PBEsol+DMFT at 600 K predicts that Rb2NiPdF6 (P4/mmm) (double counting: following, kelvin: 600) has a share of the density of states projected onto magnetic ions at the poorer gap edge in dynamical mean-field theory (0 if there is no gap or a wide band sets it) of 74 %.

PBEsol+DMFT at 600 K predicts that BeCoCl4 (I-4) (double counting: following, kelvin: 600) has a share of the density of states projected onto magnetic ions at the poorer gap edge in dynamical mean-field theory (0 if there is no gap or a wide band sets it) of 71 % and an average long-lived magnetic moment of the Co atoms from DMFT of 2.9 μ_B.

PBEsol+DMFT at 600 K with a fixed double counting gives Ti2FeCoAs2 (Immm) (double counting: fixed, kelvin: 600) a share of the density of states projected onto magnetic ions at the poorer gap edge in dynamical mean-field theory (0 if there is no gap or a wide band sets it) of 0.0 %.

PBEsol+DMFT at 600 K predicts that YNi4Sn (F-43m) (double counting: following, kelvin: 600) has a share of the density of states projected onto magnetic ions at the poorer gap edge in dynamical mean-field theory (0 if there is no gap or a wide band sets it) of 0.0 %.

PBEsol+DMFT at 600 K gives LiMnVO4 (Cmcm) a share of the density of states projected onto magnetic ions at the poorer gap edge in dynamical mean-field theory (0 if there is no gap or a wide band sets it) of 1 % and an average long-lived magnetic moment of the Mn atoms from DMFT of 4.8 μ_B.

PBEsol+DMFT at 600 K with a fixed double counting predicts that CsCr2OS2 (Pmma) (double counting: fixed, kelvin: 600) has a share of the density of states projected onto magnetic ions at the poorer gap edge in dynamical mean-field theory (0 if there is no gap or a wide band sets it) of 0.0 %.

PBEsol+DMFT at 600 K with a fixed double counting predicts that LaHfCo6B4 (Pmmm) has a share of the density of states projected onto magnetic ions at the poorer gap edge in dynamical mean-field theory (0 if there is no gap or a wide band sets it) of 0.0 %.

PBEsol+DMFT at 600 K with a fixed double counting predicts that VCrRh6 (Pmmn) (double counting: fixed, kelvin: 600) has a share of the density of states projected onto magnetic ions at the poorer gap edge in dynamical mean-field theory (0 if there is no gap or a wide band sets it) of 0.0 %.

PBEsol+DMFT at 600 K with U = 4 eV gives LiMnS2 (C2/m) (u: 4.0, kelvin: 600) a share of the density of states projected onto magnetic ions at the poorer gap edge in dynamical mean-field theory (0 if there is no gap or a wide band sets it) of 44 %.

PBEsol+DMFT at 600 K gives AgMnF3 (Pm-3m) (double counting: following, kelvin: 600) a share of the density of states projected onto magnetic ions at the poorer gap edge in dynamical mean-field theory (0 if there is no gap or a wide band sets it) of 0.0 %.

PBEsol+DMFT at 600 K with a fixed double counting gives Fe2Mo3N6 (P-31m) (double counting: fixed, kelvin: 600) a share of the density of states projected onto magnetic ions at the poorer gap edge in dynamical mean-field theory (0 if there is no gap or a wide band sets it) of 0.0 %.

PBEsol+DMFT at 600 K predicts that NaRuO3 (Pnna) (double counting: following, kelvin: 600) has a share of the density of states projected onto magnetic ions at the poorer gap edge in dynamical mean-field theory (0 if there is no gap or a wide band sets it) of 0.0 %.

PBEsol+DMFT at 600 K with a fixed double counting gives Co7Zn (Im-3m) (double counting: fixed, kelvin: 600) a share of the density of states projected onto magnetic ions at the poorer gap edge in dynamical mean-field theory (0 if there is no gap or a wide band sets it) of 0.0 % and an average long-lived magnetic moment of the Co atoms from DMFT of 1.1 μ_B.

PBEsol+DMFT at 600 K with a fixed double counting predicts that CoNi2H2 (P-3m1) (double counting: fixed, kelvin: 600) has a share of the density of states projected onto magnetic ions at the poorer gap edge in dynamical mean-field theory (0 if there is no gap or a wide band sets it) of 0.0 %.

PBEsol+DMFT at 600 K with U = 6.6 eV and a fixed double counting predicts that LuCo5Pt4 (I4/mmm) (u: 6.6, double counting: fixed, kelvin: 600) has a share of the density of states projected onto magnetic ions at the poorer gap edge in dynamical mean-field theory (0 if there is no gap or a wide band sets it) of 0.0 %.

PBEsol+DMFT at 600 K predicts that Sr2MnGaO5 (Ima2) has a share of the density of states projected onto magnetic ions at the poorer gap edge in dynamical mean-field theory (0 if there is no gap or a wide band sets it) of 60 % and an average long-lived magnetic moment of the Mn atoms from DMFT of 3.9 μ_B.